* additional Cl atom in a-Ru50Ta50, in one cell, at the highest saddle of the easiest endless path, with nearby atoms Ta 2.32, Ta 2.33, Ru 2.48, Ta 2.48, Ru 2.59, Ta 2.71 Å away, without zero-point energy: r²SCAN (remark: not checked against measurements; for H in metallic glasses such barriers are mostly above the measured ones; a learned potential made the glass) permeation activation energy (per atom, referenced to gas-phase Cl2) 3.04 eV, activation energy for diffusion 2.23 eV
* an extra O atom in amorphous Ta75Si25, mean over cells, without zero-point energy: PBEsol on rescaled r2SCAN geometries (remark: not checked against measurements; for H in metallic glasses such barriers are mostly above the measured ones; a learned potential made the glass) permeation activation energy EP per atom relative to O2 gas in its triplet state -2.07 eV
* additional N atom in a-Ta2N, mean over sampled cells, zero-point vibrations neglected: r²SCAN (remark: not checked against measurements; exchange with the host's own atoms wasn't searched, and may be easier; for H in metallic glasses such barriers are mostly above the measured ones; a learned potential made the glass) permeation activation energy (per atom, referenced to gas-phase N2) -0.29 eV, activation energy for diffusion 2.16 eV
* additional O atom in a-Ru37Ta37N26, in one cell, at the highest saddle of the easiest endless path, with nearby atoms Ta 2.02, Ru 2.03, Ru 2.05, Ta 2.16, Ta 2.53 Å away, without zero-point energy: RPBE on rescaled r2SCAN geometries (remark: not checked against measurements; for H in metallic glasses such barriers are mostly above the measured ones; a learned potential made the glass) permeation activation energy EP per atom relative to O2 gas in its triplet state -0.41 eV, activation energy for diffusion 2.27 eV
* additional H atom in a-Mo2C, individual cell, highest-lying saddle on the easiest path for long-range transport, Mo at 1.74, 1.77, 1.77 Å, zero-point vibrational energy omitted: r²SCAN (remark: not checked against measurements; for H in metallic glasses such barriers are mostly above the measured ones; a learned potential made the glass) permeation activation energy (per atom, referenced to gas-phase H2) 0.65 eV, activation energy for diffusion 0.82 eV
* additional H atom in a-TaN, in one cell, at the highest saddle of the easiest endless path, with nearby atoms N 1.31, Ta 1.90, Ta 2.38 Å away, without zero-point energy: PBEsol on rescaled r2SCAN geometries (remark: not checked against measurements; for H in metallic glasses such barriers are mostly above the measured ones; a learned potential made the glass) permeation activation energy (per atom, referenced to gas-phase H2) 0.96 eV, activation energy for diffusion 1.54 eV
* additional C atom in a-TaN, in one cell, at the highest saddle of the easiest endless path, with nearby atoms N 1.87, Ta 2.04, Ta 2.05, Ta 2.20 Å away, without zero-point energy: PBEsol on rescaled r2SCAN geometries (remark: not checked against measurements; for H in metallic glasses such barriers are mostly above the measured ones; a learned potential made the glass) activation energy of permeation (per atom, from diamond) 3.30 eV
* additional C atom in a-WSi2, in one cell, at the highest saddle of the easiest endless path, with nearby atoms Si 1.84, W 1.97, W 2.18, W 2.45 Å away, without zero-point energy: r²SCAN (remark: not checked against measurements; a cell of the glass isn't fully settled; for H in metallic glasses such barriers are mostly above the measured ones; a learned potential made the glass) activation energy of permeation (per atom, from diamond) 2.54 eV, activation energy for diffusion 2.52 eV
* additional O atom in a-Ta4N, mean over sampled cells, zero-point vibrations neglected: r²SCAN (remark: not checked against measurements; for H in metallic glasses such barriers are mostly above the measured ones; a learned potential made the glass) permeation activation energy EP per atom relative to O2 gas in its triplet state -2.31 eV
* additional O atom in a-WN, mean over sampled cells, zero-point vibrations neglected: PBEsol on rescaled r2SCAN geometries (remark: not checked against measurements; one hop may have a higher saddle; an unconverged hop may be higher; leaves out a cell with no converged saddle; for H in metallic glasses such barriers are mostly above the measured ones; a learned potential made the glass) permeation activation energy EP per atom relative to O2 gas in its triplet state -0.21 eV
* an extra F atom in amorphous Ru50Ta50, mean over cells, without zero-point energy: PBEsol on rescaled r2SCAN geometries (remark: not checked against measurements; a saddle's energy may be too low, if the glass itself settled; for H in metallic glasses such barriers are mostly above the measured ones; a learned potential made the glass) permeation activation energy (per atom, referenced to gas-phase F2) -0.20 eV, activation energy for diffusion 1.66 eV
* additional Cl atom in a-Ta36Si14N50, in one cell, at the highest saddle of the easiest endless path, with nearby atoms Ta 2.25, N 2.30, Ta 2.31, Ta 2.45, N 2.53, Ta 2.79 Å away, without zero-point energy: r²SCAN (remark: not checked against measurements; for H in metallic glasses such barriers are mostly above the measured ones; a learned potential made the glass) permeation activation energy (per atom, referenced to gas-phase Cl2) 3.74 eV
* additional H atom in a-Ti35Si22N43, in one cell, at the highest saddle of the easiest endless path, with nearby atoms Si 1.89, Ti 2.20, Ti 2.37, Ti 2.49, Ti 2.78 Å away, without zero-point energy: PBEsol on rescaled r2SCAN geometries (remark: not checked against measurements; for H in metallic glasses such barriers are mostly above the measured ones; a learned potential made the glass) permeation activation energy (per atom, referenced to gas-phase H2) 0.73 eV, activation energy for diffusion 1.05 eV
* an extra H atom in amorphous Ta50N32O18, mean over cells, without zero-point energy: PBEsol on rescaled r2SCAN geometries (remark: not checked against measurements; for H in metallic glasses such barriers are mostly above the measured ones; a learned potential made the glass) permeation activation energy (per atom, referenced to gas-phase H2) 0.45 eV, activation energy for diffusion 1.10 eV
* additional N atom in a-Ta36Si14N50, in one cell, at the highest saddle of the easiest endless path, with nearby atoms Si 1.66, Ta 2.03, Ta 2.05 Å away, without zero-point energy: r²SCAN (remark: not checked against measurements; a cell of the glass isn't fully settled; exchange with the host's own atoms wasn't searched, and may be easier; for H in metallic glasses such barriers are mostly above the measured ones; a learned potential made the glass) permeation activation energy (per atom, referenced to gas-phase N2) 0.85 eV, activation energy for diffusion 2.82 eV
* additional H atom in a-Ta4N5, mean over sampled cells, zero-point vibrations neglected: RPBE on rescaled r2SCAN geometries (remark: not checked against measurements; for H in metallic glasses such barriers are mostly above the measured ones; a learned potential made the glass) permeation activation energy (per atom, referenced to gas-phase H2) 1.53 eV, activation energy for diffusion 1.67 eV